{"formula": "Hg₅Mg₃Cd₂S₈TeSe", "sg": "Pm, No. 6", "xc": "DFT (PBEsol)", "energy of mixing from Cd2Hg8S8TeSe and Cd2Mg8S8TeSe in the Pm structure [meV/atom]": 13.34}